Task: estimate the r2SCAN+rVV10 result for the W(CO)<sub>6</sub> adsorption complex on an amorphous SiO<sub>2</sub> surface carrying Si-CH<sub>3</sub> groups (4.1 groups/nm²) (molecularly adsorbed at 0.69 per nm²) (remark: one small patch, and a learned potential made the glass).
Answer: slab deformation energy 0.01 eV, adsorbate distortion energy 0.01 eV, ΔE<sub>int</sub> of the deformed adsorbate and slab -0.58 eV and E<sub>ads</sub>,nl (nonlocal dispersion part of the adsorption energy) -0.40 eV

Task: estimate the r2SCAN+rVV10 result for (2,4-dimethylpentadienyl)(ethylcyclopentadienyl)ruthenium adsorbed on Si(100)-(2×1), with one Cl on each dimer atom (molecularly adsorbed at 0.85 per nm²) (remark: the gap nearly closes, so it's sensitive to the cell and method).
Answer: slab deformation energy 0.00 eV, adsorbate distortion energy 0.03 eV, ΔE<sub>int</sub> of the deformed adsorbate and slab -0.61 eV and E<sub>ads</sub>,nl (nonlocal dispersion part of the adsorption energy) -0.46 eV